{"compound": "BaRh3Sn2", "space_group": "No. 191", "method": "r²SCAN", "volume [Å³ per atom]": 21.1}
{"compound": "ordered Mg0.4Cd0.6Te0.2S0.8", "space_group": "No. 8", "method": "r²SCAN", "volume [Å³ per atom]": 25.9}